amorphous InGaZnO4 of low density (5.24 g/cm³), In atom (bonded to 5 O; to 6 O without the defect; 3.89 Å from the defect) at interstitial H (charge -1; as H on metal; nearest metals Ga at 1.6 Å, In at 2.0 Å, Ga at 2.9 Å, Ga at 3.1 Å and Ga at 3.1 Å) by r²SCAN (remark: such values missed their lab check, which had only other elements; a learned potential made the glass; usually not the lowest form at this charge) => ¹¹⁵In C_Q -255 MHz, electric-field-gradient (EFG) asymmetry η 0.60